formula	symmetry	method	result
K2PtO2	Cmc21, No. 36	DFT-r2SCAN	average Bader volume of K 17.9 Å^3; average Bader volume of Pt 21.5 Å^3; average Bader volume of O 13.3 Å^3
Ca3Rh9Sn3Si2	P-62m, No. 189	DFT-r2SCAN	average Bader volume of Ca 12.3 Å^3; average Bader volume of Rh 19.8 Å^3; average Bader volume of Sn 17.1 Å^3; average Bader volume of Si 10.4 Å^3
RaPtTeO6	P312	DFT-r2SCAN	average Bader volume of Ra 30.4 Å^3; average Bader volume of Pt 12.9 Å^3; average Bader volume of Te 8.9 Å^3; average Bader volume of O 15.1 Å^3
La2RuAg	P2/m, No. 10	DFT-r2SCAN	average Bader volume of La 23.0 Å^3; average Bader volume of Ru 26.2 Å^3; average Bader volume of Ag 29.1 Å^3
Sr2RhZn3Sn4	P-4m2, No. 115	DFT-r2SCAN	average Bader volume of Sr 20.3 Å^3; average Bader volume of Rh 24.6 Å^3; average Bader volume of Zn 19.5 Å^3; average Bader volume of Sn 28.5 Å^3
LiInZrSe3	Cmcm, No. 63	DFT-r2SCAN	average Bader volume of Li 3.6 Å^3; average Bader volume of In 29.6 Å^3; average Bader volume of Zr 13.7 Å^3; average Bader volume of Se 33.7 Å^3
Sr10O(PO4)6	P3	DFT-r2SCAN	average Bader volume of Sr 17.2 Å^3; average Bader volume of P 2.8 Å^3; average Bader volume of O 16.2 Å^3
Ra2YCr3O8	P4/mmm, No. 123	r2SCAN+U	average Bader volume of Ra 22.8 Å^3; average Bader volume of Y 12.3 Å^3; average Bader volume of Cr 8.6 Å^3; average Bader volume of O 12.3 Å^3
Y4PNS2	P2/m	DFT-r2SCAN	average Bader volume of Y 14.8 Å^3; average Bader volume of P 27.9 Å^3; average Bader volume of N 18.8 Å^3; average Bader volume of S 27.1 Å^3
Ti2Ni2IrCuAl2	P-4m2, No. 115	DFT-r2SCAN	average Bader volume of Ti 9.3 Å^3; average Bader volume of Ni 15.8 Å^3; average Bader volume of Ir 24.9 Å^3; average Bader volume of Cu 16.9 Å^3; average Bader volume of Al 6.9 Å^3
Au2In2Bi	Cmc21, No. 36	DFT-r2SCAN	average Bader volume of Au 23.5 Å^3; average Bader volume of In 21.6 Å^3; average Bader volume of Bi 28.3 Å^3
BaCaZnIn	F-43m, No. 216	DFT-r2SCAN	average Bader volume of Ba 29.2 Å^3; average Bader volume of Ca 17.4 Å^3; average Bader volume of Zn 35.0 Å^3; average Bader volume of In 45.7 Å^3
K2OsO2(OH)4	I4/mmm, No. 139	DFT-r2SCAN	average Bader volume of K 17.2 Å^3; average Bader volume of Os 9.8 Å^3; average Bader volume of O 14.5 Å^3; average Bader volume of H 1.9 Å^3
LiPbPuBr6	P-31c, No. 163	r2SCAN+U	average Bader volume of Li 4.0 Å^3; average Bader volume of Pb 25.9 Å^3; average Bader volume of Pu 21.6 Å^3; average Bader volume of Br 40.1 Å^3
ScZrMoO6	P42nm, No. 102	r2SCAN+U	average Bader volume of Sc 8.4 Å^3; average Bader volume of Zr 10.1 Å^3; average Bader volume of Mo 9.5 Å^3; average Bader volume of O 13.4 Å^3
Zr2TaRu5B2	P4/mbm, No. 127	DFT-r2SCAN	average Bader volume of Zr 12.4 Å^3; average Bader volume of Ta 13.1 Å^3; average Bader volume of Ru 16.8 Å^3; average Bader volume of B 8.0 Å^3